DFT results

- single F-for-O substitution in amorphous-phase InGaZnO$_{4}$, charge -1, as a fluoride ion, with two electrons trapped near it, with F bonded to Ga at 1.86 Å, In at 2.42 Å: DFT (r2SCAN) (remark: a learned potential made the glass; in a larger cell the conduction band may take its electrons) highest harmonic wavenumber of the defect's atoms, with the host held 444 cm-1, Bader charge of that F -0.80 e